DFT results

Ge_Ga–v_Ga in wurtzite gallium mononitride [No. 186] (net spin 3 μB at charge +1 and 2 μB at charge 0) was studied in r2SCAN meta-GGA (remark: the spin is unsure), where its generalised configuration coordinate offset ΔQ between the +1 and 0 charge states equals 1.35 amu^½ Å and its maximum ionic displacement between the +1 and 0 charge states equals 0.11 angstrom. Within HSE06 hybrid DFT, Si-site As paired with Si-site vanadium in 4H-carborundum (on the hexagonal site of Si and the quasi-cubic site of Si, net spin 0 μB at charge +2 and 1 μB at charge +1) (remark: the pair isn't bound at some charges) is found to have a generalised configuration coordinate offset ΔQ between the +2 and +1 charge states of 0.64 amu^½ Å and a maximum ionic displacement between the +2 and +1 charge states of 0.06 angstrom.